Computed values

Calculations on RuO(CH2CHCHCH2) adsorbed on Ru(10-15) precovered with 8.9 O per nm² (1.35 nm² cell) with RPBE//rev-vdW-DF2 (remark: the same calculation in rev-vdW-DF2 missed its lab check on clean surfaces; the layer rearranges into a higher form than its reference, and a lower one may exist; a bond is so stretched that an adsorbate may be little more than its pieces; the search may have missed a lower arrangement of the layer) yield a ΔE_ads relative to the clean surface (positive = weaker adsorption) of 2.61 eV.

With optB88-vdW//rev-vdW-DF2, we obtain for Mo(CH₂CHCHCH₂)₃ adsorbed on Mo(110) already carrying 11.4 O adatoms per square nanometre (simulation cell of 1.75 nm² in the surface plane) (remark: the same calculation in rev-vdW-DF2 missed its lab check on clean surfaces; an adsorbed state may be short-lived; the layer has a lower arrangement that the search missed; it binds differently on the clean surface) a ΔE_ads relative to the clean surface (positive = weaker adsorption) of 4.02 eV.

Calculations on H2O adsorbed on Rh(111) precovered with 1.9 (MeCp) per nm² (1.57 nm² cell) with r2SCAN+rVV10//rev-vdW-DF2 (remark: the same calculation in rev-vdW-DF2 missed its lab check on clean surfaces; the slab's lower magnetic state isn't used; the clean surface's cell may differ in width; it binds differently on the clean surface) yield a ΔE_ads relative to the clean surface (positive = weaker adsorption) of 0.16 eV.

Calculations on CH₃CH(CH₃)OH adsorbate on Ir(111) with a preadsorbed Me-amd density of 2.5 nm⁻² (1.61 nm² cell, Me-amd: N,N'-dimethylacetamidinate) with optB88-vdW//rev-vdW-DF2 (remark: the same calculation in rev-vdW-DF2 missed its lab check on clean surfaces; the clean surface's cell may differ in width; it binds differently on the clean surface) yield a ΔE_ads relative to the clean surface (positive = weaker adsorption) of -0.02 eV.

Calculations on SiCl on Mo₃Si(110) with Si termination and an O precoverage of 11.8 per nm² (simulation cell of 1.35 nm² in the surface plane) with optB88-vdW//rev-vdW-DF2 (remark: the same calculation in rev-vdW-DF2 missed its lab check on clean surfaces; the surface itself rearranges; the layer rearranges into a higher form than its reference, and a lower one may exist; an adsorbed state may be short-lived; the layer has a lower arrangement that the search missed; the clean surface was searched harder than the layer) yield a ΔE_ads relative to the clean surface (positive = weaker adsorption) of 0.87 eV.

With r2SCAN+rVV10//rev-vdW-DF2, we obtain for adsorbed H₂O on the mixed Ru/Si-terminated (110) surface of CsCl-type RuSi with a precoverage of 14.4 Si atoms per nm² (simulation cell of 0.97 nm² in the surface plane) (remark: the same calculation in rev-vdW-DF2 missed its lab check on clean surfaces; it binds differently on the clean surface) a ΔE_ads relative to the clean surface (positive = weaker adsorption) of 0.34 eV.